compound	space group	functional	result	lab value
MoFeNi2	I4/mmm	r²SCAN	bulk modulus 215 GPa	-
AlCoTeO6	C2/c, no. 15	r2SCAN+U	mean Bader basin volume (Co) 8.0 Å³; mean Bader basin volume (Al) 3.1 Å³; mean Bader basin volume (Te) 8.3 Å³; mean Bader basin volume (O) 11.9 Å³	-
ScPtCuZn	F-43m	r²SCAN	states at Fermi level with spin-orbit coupling 0.47 per eV per atom; cohesive energy with spin-orbit coupling 4.28 eV/atom	-
CoCr2Ti3P6O24	P1, no. 1	r2SCAN+U	magnetisation 0.29 T	-
AuSb2As	Cm, no. 8	r²SCAN	width of hyperbolic range 0.00 eV; mean interband ε2 from 800 to 2500 nm 50	-
Ag2CaGeSi	I4mm, no. 107	r²SCAN	shear modulus 38.7 GPa; Young's modulus 99.8 GPa; Poisson ratio 0.29; density 6.01 g/cm³; hydrostatic bulk modulus 78.5 GPa; universal anisotropy index 0.17	-
Cu2MnCr3S8	Pmna	r²SCAN	elastic constant (C44) 43.0 GPa; elastic constant (C55) 43.2 GPa; elastic constant (C66) 39.0 GPa	-
TiPdP (titanium palladium phosphide)	P-62m, no. 189	r²SCAN	states at the Fermi level 0.47 per eV per atom	-
Ca2Cu3ZnGe4 (calcium copper zinc germanide)	P-4m2, no. 115	r²SCAN	states at the Fermi level 0.32 per eV per atom	-
YSb2 (yttrium antimonide)	Cmce, no. 64	r2SCAN+rVV10	unscreened plasma energy of free electrons 4.06 eV; least unscreened plasma energy over polarisations 1.34 eV; lowest plasmon 15.30 eV; sunlight absorbed by an opaque piece 45 %; daylight through a 10 nm film 34 %; width of hyperbolic range 0.49 eV	-
H	P63/mmc	r2SCAN+rVV10	formation energy 0.00 eV per atom	-
magnesium monoxide	P3m1, no. 156	r²SCAN	formation energy -2.84 eV per atom	MgO (periclase, Fm-3m): formation enthalpy = -601.5 kJ/mol (298 K, assessed for consistency with phase equilibria)
Ba6TeSe3S2	C2/m, no. 12	r2SCAN+rVV10	mean Bader basin volume (Ba) 28.6 Å³; mean Bader basin volume (Te) 50.9 Å³; mean Bader basin volume (Se) 43.7 Å³; mean Bader basin volume (S) 39.9 Å³	-
intermetallic La6Ir3In	P2_1/m, no. 11	r²SCAN	nearest neighbours (La–Ir) 2.80 Å; nearest neighbours (La–In) 3.41 Å	-
Ca3RuN3 (calcium ruthenium nitride)	Cmcm, no. 63	HSE06	sizes of the largest moments within atomic spheres (Ru) 0.43 μB; sizes of the largest moments within atomic spheres (N) 0.13 μB	-
La8GeP5	I-4, no. 82	r2SCAN+rVV10	states at the Fermi level per eV per atom of its element (La 5d) 1.31; states at the Fermi level per eV per atom of its element (La 4f) 0.14; states at the Fermi level per eV per atom of its element (Ge 4s) 0.012; states at the Fermi level per eV per atom of its element (Ge 4p) 0.26; states at the Fermi level per eV per atom of its element (P 3p) 0.14	-
Sr2BaPo3	P-3m1, no. 164	r2SCAN+rVV10	electrons per atom (filled shells, Ba 5p) 6.0; band centre from the valence band top (filled shells, Ba 5p) -13.05 eV; electrons per atom (filled shells, Po 6p) 5.4; band centre from the valence band top (filled shells, Po 6p) -1.28 eV	-
plutonium monosilicide	Pnma, no. 62	r²SCAN	permittivity at 633 nm (ε1) 8.5; permittivity at 633 nm (ε2) 15	-
Hf2CBi	P6_3/mmc, no. 194	r²SCAN	plasma frequency 5.70 eV; rms Fermi velocity 7.44 ×10⁵ m/s; resistivity times mean free path 11.6 ×10⁻¹⁶ Ω m²; lowest plasma frequency 3.47 eV; highest plasma frequency 6.54 eV; resistivity times mean free path along best axis 8.72 ×10⁻¹⁶ Ω m²	-
intermetallic Ca2Ag2Al	Immm, no. 71	r²SCAN	mean Bader charge (Ca) 1.36 e; mean Bader charge (Ag) -1.32 e; mean Bader charge (Al) -0.08 e	-
Sr2VMoO6 (strontium vanadium molybdenum oxide)	Cmme, no. 67	r2SCAN+U	largest spin moment within a sphere 0.97 μB; best other order less best altermagnet -17 meV per magnetic atom	-
Y6As3P2Se	C2/m, no. 12	r²SCAN	band centre from the Fermi level (filled shells, P 3p) -2.95 eV; electrons per atom (filled shells, Se 4p) 4.7; band centre from the Fermi level (filled shells, Se 4p) -4.64 eV	-
AcRhBr (actinium rhodium bromide)	R-3m, no. 166	r2SCAN+rVV10	nearest neighbours (Rh–Rh) 2.55 Å; nearest neighbours (Rh–Ac) 3.19 Å; nearest neighbours (Ac–Br) 3.21 Å	-
intermetallic Mg3In11	Immm, no. 71	r²SCAN	interband ε2 (0.5 eV) 199; interband ε2 (0.75 eV) 110; interband ε2 (1 eV) 71; interband ε2 (1.25 eV) 49; interband ε2 (1.5 eV) 37; interband ε2 (2 eV) 20	-